Calculated properties

## HfVSe4 [P2/m, No. 10]
LDA (VWN) results
density of states N(E) averaged over approximately EF ± 0.2 eV: 0.561 states/eV per atom
spin polarisation near the Fermi level: 51.57 %
largest atomic spin magnetic moment: 0.941 Bohr magnetons

## HfTi2IrSi4 [Pm, No. 6], under biaxial strain of +1.2% in the (001) plane
DFT (r2SCAN) results
density of states N(E) averaged over approximately EF ± 0.2 eV: 0.451 states/eV per atom
energy relative to the unstrained structure: 3.073 meV/atom
⟨σ∥⟩ (tension positive): 2.817 GPa

## ScTaGe4 [F222, No. 22], -0.8% uniaxial deformation along [100]
DFT (LDA) results
density of states N(E) averaged over approximately EF ± 0.2 eV: 0.355 states/eV per atom

## IrCoGe [P6_3/mmc, No. 194], under 12 GPa pressure
DFT (PBE) results
density of states N(E) averaged over approximately EF ± 0.2 eV: 0.646 states/eV per atom

## Sn2CGe [P-4m2, No. 115]
revPBE results
density of states N(E) averaged over approximately EF ± 0.2 eV: 0.184 states/eV per atom
average Fermi velocity: 3.791 10⁵ m/s

## PtNi3 [C2/m, No. 12], +1% uniaxial deformation along [001]
DFT (r2SCAN) results
density of states N(E) averaged over approximately EF ± 0.2 eV: 1.108 states/eV per atom
spin polarisation near the Fermi level: -73.90 %
largest atomic spin magnetic moment: 0.914 Bohr magnetons

## MnCuSSe, freestanding sheet
DFT (r2SCAN) results
remark: not the ground state
density of states N(E) averaged over approximately EF ± 0.2 eV: 0.515 states/eV per atom
spin polarisation near the Fermi level: 100 %
largest atomic spin magnetic moment: 3.661 Bohr magnetons

## WRh [Pm-3m, No. 221]
DFT (r2SCAN) results
remark: doubtful: the cell isn't fully relaxed
density of states N(E) averaged over approximately EF ± 0.2 eV: 0.533 states/eV per atom
average Fermi velocity: 8.547 10⁵ m/s